HfSnS3 (Pnma) / r²SCAN / E_f -1.29 eV per atom
Ba₃Ni₃ReO₁₂ (Cm) / r2SCAN+U / E_f -1.84 eV per atom
MgTiN2 (R-3m) / HSE / E_f -1.45 eV per atom
Ag₂HgO₂ (P4₁2₁2) / r2SCAN+rVV10 / E_f -0.29 eV per atom
ordered Ga₀.₅Al₀.₅P (Pmn2₁) / r2SCANh / E_f -0.57 eV per atom
MnNb₃N₄ (Pm3̄m) / r²SCAN / E_f -1.00 eV per atom
magnesium tin nitride (MgSnN₂) (P4/mmm) / r²SCAN / E_f -0.31 eV per atom
NaTa3BS4 (Pm) / r²SCAN / E_f -1.24 eV per atom
La₂CCl₂ (P3̄m1) / GGA-PBE / E_f -1.40 eV per atom
Zr₆Sb₂As (P6̄2m) / r²SCAN / E_f -0.84 eV per atom
NiWTe (P2₁/m) / GGA-PBE / E_f 0.01 eV per atom
ScTi₂CuB₅ (Cmcm), no spin / r²SCAN / E_f -0.91 eV per atom
CuC₆N₂H₈Cl (C2/c) / r2SCAN+rVV10 / E_f -0.14 eV per atom
BaCu₂As₂ (I4/mmm) / r²SCAN / E_f -0.62 eV per atom
Th3SbO6 (R3m) / r2SCAN+rVV10 / E_f -3.74 eV per atom
Mn₃Rh₃Ir₂ (Cmmm) / r²SCAN / E_f -0.30 eV per atom
CaRu2As2 (I4/mmm) / r2SCAN+rVV10 / E_f -0.73 eV per atom
Gd₂Pt₁₇ (P6̄m2) / GGA-PBE / E_f -0.40 eV per atom
NdMnCuGe2 (P42/mmc) / r²SCAN / E_f -0.59 eV per atom
SrMn₃O₄ (R3̄m) / r2SCAN+U / E_f -2.16 eV per atom
Li6NbPS8 (Pm) / r²SCAN / E_f -1.21 eV per atom
RbBiMgPdO₆ (P312) / r²SCAN / E_f -1.40 eV per atom
A-site-ordered perovskite LuCu₃Fe₄O₁₂ / r2SCAN+U / E_f -1.57 eV per atom
Li2CaGe (P63mc) / HSE / E_f -0.47 eV per atom
Na5Mn5P4N (Pmmn) / r²SCAN / E_f -0.61 eV per atom
Rb2KAu7 (P3m1) / r²SCAN / E_f -0.28 eV per atom
niobium oxytribromide (NbOBr₃) (P4̄2₁m) / r2SCAN+rVV10 / E_f -1.57 eV per atom [lab value: NbOBr3 (phase not stated): formation enthalpy -747 kJ/mol (298 K)]
Li₅Mo₃O₈ (R3m) / r²SCAN / E_f -2.21 eV per atom
Li₅Fe₂Si₂O₉ (C2/m) / r2SCAN+U / E_f -2.32 eV per atom
Pt₃Sb (I4/mmm) / r²SCAN / E_f -0.19 eV per atom
V3MnB2 (Amm2), no spin / r²SCAN / E_f -0.60 eV per atom
Cs₅At₄Cl (P4/mmm) / r2SCAN+rVV10 / E_f -1.74 eV per atom